HSE06 gives a Si dangling bond (backed by two O and one Si) with Al in place of the Si near the interface of SiO2 on Si(001) (model 2) (0.9 Å into the amorphous SiO2 from interface 1) (remark: one site in one model; the defect moves or rebonds away from this site; a hybrid's energy for a metal is a doubtful reference; not checked against measurements) a passivation reaction energy (negative if exothermic) exchanging atoms with fcc Al and Si (Fermi level at mid-gap of Si) of -1.40 eV.